We ran AMSET without the carriers' screening of phonons (r²SCAN's bands fitted to HSE06's, with spin-orbit coupling) on Sn2Sb2Se5 in P-3m1 (temperature: 900, bands: hse06, carriers: holes, doping: 19) and found that its μh (AMSET, 900 K) is 11 cm2/V·s, its AMSET hole mobility along the second-best axis at 900 K is 12 cm2/V·s, its relative contribution of polar optical phonons to hole scattering in the pure crystal at 900 K is 86 %, its hole POP scattering rate at 900 K (undoped crystal) is 228.3 per ps, its μh (p = 10¹⁹ cm⁻³, 900 K, AMSET) is 11 cm2/V·s and its electrical conductivity σ computed with AMSET for 10¹⁹ cm⁻³ hole doping at 900 K is 41 S/cm.

When S2Sb2Te in Pnma, orthorhombic (temperature: 900, bands: hse06, carriers: holes, doping: 19) is calculated with AMSET without the carriers' screening of phonons (r²SCAN's bands fitted to HSE06's, with spin-orbit coupling), the μh (AMSET, 900 K) is 1 cm2/V·s, the AMSET hole mobility along the second-best axis at 900 K is 1 cm2/V·s, the relative contribution of polar optical phonons to hole scattering in the pure crystal at 900 K is 92 %, the hole POP scattering rate at 900 K (undoped crystal) is 715.7 per ps, the μh (p = 10¹⁹ cm⁻³, 900 K, AMSET) is 1 cm2/V·s and the electrical conductivity σ computed with AMSET for 10¹⁹ cm⁻³ hole doping at 900 K is 2 S/cm.

When NaSbSeTe in R3m, rhombohedral (temperature: 900, bands: hse06, carriers: holes, doping: 19) is calculated with AMSET without the carriers' screening of phonons (r²SCAN's bands fitted to HSE06's, with spin-orbit coupling), the μh (AMSET, 900 K) is 4 cm2/V·s, the AMSET hole mobility along the second-best axis at 900 K is 6 cm2/V·s, the relative contribution of polar optical phonons to hole scattering in the pure crystal at 900 K is 91 %, the hole POP scattering rate at 900 K (undoped crystal) is 442.7 per ps, the μh (p = 10¹⁹ cm⁻³, 900 K, AMSET) is 4 cm2/V·s and the electrical conductivity σ computed with AMSET for 10¹⁹ cm⁻³ hole doping at 900 K is 7 S/cm.

When CoPaSn in F-43m, cubic (temperature: 900, bands: hse06, carriers: holes, doping: 19) is calculated with AMSET without the carriers' screening of phonons (r²SCAN's bands fitted to HSE06's, with spin-orbit coupling), the μh (AMSET, 900 K) is 29 cm2/V·s, the AMSET hole mobility along the second-best axis at 900 K is 29 cm2/V·s, the relative contribution of polar optical phonons to hole scattering in the pure crystal at 900 K is 96 %, the hole POP scattering rate at 900 K (undoped crystal) is 80.3 per ps, the μh (p = 10¹⁹ cm⁻³, 900 K, AMSET) is 28 cm2/V·s and the electrical conductivity σ computed with AMSET for 10¹⁹ cm⁻³ hole doping at 900 K is 79 S/cm.

When Ag2GeS4Zn in P-42m, tetragonal (temperature: 900, bands: hse06, carriers: holes, doping: 19) is calculated with AMSET without the carriers' screening of phonons (r²SCAN's bands fitted to HSE06's, with spin-orbit coupling), the μh (AMSET, 900 K) is 3 cm2/V·s, the AMSET hole mobility along the second-best axis at 900 K is 3 cm2/V·s, the relative contribution of polar optical phonons to hole scattering in the pure crystal at 900 K is 88 %, the hole POP scattering rate at 900 K (undoped crystal) is 339.7 per ps, the μh (p = 10¹⁹ cm⁻³, 900 K, AMSET) is 2 cm2/V·s and the electrical conductivity σ computed with AMSET for 10¹⁹ cm⁻³ hole doping at 900 K is 4 S/cm.

When Ag2MgGeS4 in I-42m (temperature: 900, bands: hse06, carriers: holes, doping: 19) is calculated with AMSET without the carriers' screening of phonons (r²SCAN's bands fitted to HSE06's, with spin-orbit coupling), the μh (AMSET, 900 K) is 2 cm2/V·s, the AMSET hole mobility along the second-best axis at 900 K is 2 cm2/V·s, the relative contribution of polar optical phonons to hole scattering in the pure crystal at 900 K is 89 %, the hole POP scattering rate at 900 K (undoped crystal) is 346.7 per ps, the μh (p = 10¹⁹ cm⁻³, 900 K, AMSET) is 2 cm2/V·s and the electrical conductivity σ computed with AMSET for 10¹⁹ cm⁻³ hole doping at 900 K is 3 S/cm.

We ran AMSET without the carriers' screening of phonons (r²SCAN's bands fitted to HSE06's, with spin-orbit coupling) on GeTe3Y in Cmc2_1, orthorhombic (temperature: 900, bands: hse06, carriers: holes, doping: 19) and found that its μh (AMSET, 900 K) is 18 cm2/V·s, its AMSET hole mobility along the second-best axis at 900 K is 22 cm2/V·s, its relative contribution of polar optical phonons to hole scattering in the pure crystal at 900 K is 93 %, its hole POP scattering rate at 900 K (undoped crystal) is 141.4 per ps, its μh (p = 10¹⁹ cm⁻³, 900 K, AMSET) is 15 cm2/V·s and its electrical conductivity σ computed with AMSET for 10¹⁹ cm⁻³ hole doping at 900 K is 24 S/cm.

When full-Heusler Ru2SiTi is calculated with AMSET without the carriers' screening of phonons (r²SCAN's bands fitted to HSE06's, with spin-orbit coupling), the μh (AMSET, 900 K) is 106 cm2/V·s, the maximum p-type power factor at 900 K from AMSET is 54.0 μW/(cm K²), the thermoelectric power from AMSET for 10¹⁹ holes/cm³ at 900 K is 348 μV K⁻¹, the peak p-type ZT at 900 K with an assumed lattice thermal conductivity is 1.58, the AMSET hole mobility along the second-best axis at 900 K is 106 cm2/V·s and the hole POP scattering rate at 900 K (undoped crystal) is 52.3 per ps.

We ran AMSET, without screening, in r²SCAN with spin-orbit coupling on TlCu3S2 in P-3m1 (temperature: 900, carriers: holes, doping: 19) and found that its μh (AMSET, 900 K) is 2 cm2/V·s, its thermoelectric power from AMSET for 10¹⁹ holes/cm³ at 900 K is 560 μV K⁻¹ and its maximum p-type power factor at 900 K from AMSET is 9.9 μW/(cm K²).

When IrLiSiTi in F-43m, cubic (temperature: 900, bands: hse06, carriers: holes, doping: 19) is calculated with AMSET without the carriers' screening of phonons (r²SCAN's bands fitted to HSE06's, with spin-orbit coupling), the μh (AMSET, 900 K) is 10 cm2/V·s, the AMSET hole mobility along the second-best axis at 900 K is 10 cm2/V·s, the relative contribution of polar optical phonons to hole scattering in the pure crystal at 900 K is 94 %, the hole POP scattering rate at 900 K (undoped crystal) is 129.8 per ps, the μh (p = 10¹⁹ cm⁻³, 900 K, AMSET) is 10 cm2/V·s and the electrical conductivity σ computed with AMSET for 10¹⁹ cm⁻³ hole doping at 900 K is 16 S/cm.

We ran AMSET without the carriers' screening of phonons (r²SCAN's bands fitted to HSE06's, with spin-orbit coupling) on CrI12Zr6 in R-3, rhombohedral (temperature: 900, bands: hse06, carriers: holes, doping: 19) and found that its μh (AMSET, 900 K) is 0.0 cm2/V·s, its AMSET hole mobility along the second-best axis at 900 K is 0.0 cm2/V·s, its relative contribution of polar optical phonons to hole scattering in the pure crystal at 900 K is 95 %, its hole POP scattering rate at 900 K (undoped crystal) is 747.3 per ps, its μh (p = 10¹⁹ cm⁻³, 900 K, AMSET) is 0.0 cm2/V·s and its electrical conductivity σ computed with AMSET for 10¹⁹ cm⁻³ hole doping at 900 K is 0.00 S/cm.

We ran AMSET without the carriers' screening of phonons (r²SCAN's bands fitted to HSE06's, with spin-orbit coupling) on InTe6Y3 in Cmc2_1, orthorhombic (temperature: 900, bands: hse06, carriers: holes, doping: 19) and found that its μh (AMSET, 900 K) is 9 cm2/V·s, its AMSET hole mobility along the second-best axis at 900 K is 6 cm2/V·s, its relative contribution of polar optical phonons to hole scattering in the pure crystal at 900 K is 94 %, its hole POP scattering rate at 900 K (undoped crystal) is 239.3 per ps, its μh (p = 10¹⁹ cm⁻³, 900 K, AMSET) is 8 cm2/V·s and its electrical conductivity σ computed with AMSET for 10¹⁹ cm⁻³ hole doping at 900 K is 13 S/cm.